DFT results

- Sr6SeTe5 in C2/m, (010) surface, 6.9 Å film: r²SCAN ionisation energy 4.05 eV
- wolframite-type magnesium molybdate in P2/c, #13, (110) facet, 10.9 Å film: r²SCAN+rVV10 ionisation energy 7.59 eV
- ilmenite-type ZnSnO3 in R-3, (10-11) surface, 8.7 Å film: r²SCAN+D3(BJ)-ATM ionisation energy 7.02 eV
- SrIn2I4 in C2/m, (100) surface, 6.1 Å film: r²SCAN+SOC ionisation energy 5.85 eV
- BaSrSi in Pnma, #62, (100) facet, 8.4 Å film: GGA-PBEsol ionisation energy 1.91 eV
- Ba2Cu2Cd2S5 in C2/m, (100) surface, 19.9 Å film: r²SCAN+SOC ionisation energy 3.70 eV
- KTcO3 in P21/m, (001) surface, 6.5 Å film: GGA-PBEsol ionisation energy 3.53 eV
- TaMoReSe6 in Cm, #8, two-dimensional (2D) nanosheet, 1 layer: optB88-vdW ionisation energy 5.26 eV
- K2NiF4-type dicalcium silicate, (001) facet, 17.4 Å film: GGA-PBEsol ionisation energy 4.02 eV
- GaAs in P42/mnm, (100) surface, 13.8 Å film: SCAN+rVV10 ionisation energy 5.21 eV; vs measured: GaAs (F-43m): ionisation energy = 5.4 eV (single crystal, (100) face, 298 K, photoemission yield spectroscopy)
- K2AgVCl6 in P-3m1, #164, (10-10) facet, 5.9 Å film: HSE ionisation energy 6.32 eV
- Al4P3As in P3m1, #156, (11-20) facet, 7.8 Å film: LDA ionisation energy 5.92 eV
- NaTl2CrCl6 in P-3m1, #164, (10-10) facet, 11.9 Å film: r²SCAN ionisation energy 6.60 eV
- potassium permanganate (KMnO4), (001) slab, about 11 Å thick: GGA-PBEsol ionisation energy 7.58 eV
- MgCd2STe2 in Cm, #8, (010) facet, 4.4 Å film: r²SCAN+D3(BJ)-ATM ionisation energy 6.06 eV
- VTeI in P21/m, sheet, 2 layers: HSE06+D3 ionisation energy 5.62 eV
- Cu2O3 in Fdd2, (010) surface, 8.9 Å film: HISS ionisation energy 8.53 eV
- CuHg2BS4 in I-4, #82, (100) facet, 10.9 Å film: r²SCAN ionisation energy 5.76 eV
- GeAsSe in C2/m, #12, two-dimensional (2D) nanosheet, 5 layers: rVV10 ionisation energy 4.84 eV
- LiPoO2Br in P2_1/m, #11, (001) facet, 14.4 Å film: HSEsol ionisation energy 6.58 eV
- K2AgAuS2 in C2/m, #12, (010) facet, 6.3 Å film: HISS ionisation energy 5.66 eV
- BaV2O6 in C2/m, (010) surface, 7.5 Å film: MS0 ionisation energy 6.95 eV
- MgCd3SeTe3 in P3m1, #156, (11-20) facet, 11.3 Å film: r²SCAN ionisation energy 5.75 eV
- Pb4SnS4Te in R3m, #160, (11-20) facet, 8.5 Å film: HSE03 ionisation energy 4.62 eV